First-principles data

monoclinic Ba5Si8O21 [C2/c, monoclinic], start: r²SCAN, carriers: holes by G0W0@r2SCAN -> G0W0 hole effective mass along the lightest direction 40.37 m_0, assured hole DOS mass mdh from single-shot GW 9.88 m_0, G0W0 Fermi surface complexity factor for holes 0.1, assured hole Fermi-surface complexity factor Nv*K* at the G₀W₀ level 0.1
monoclinic AgZnInSe3 [Cm, monoclinic], start: r²SCAN, carriers: holes by G0W0@r2SCAN -> G0W0 hole effective mass along the lightest direction 0.26 m_0, assured hole DOS mass mdh from single-shot GW 1.26 m_0, G0W0 Fermi surface complexity factor for holes 4.4, assured hole Fermi-surface complexity factor Nv*K* at the G₀W₀ level 3.4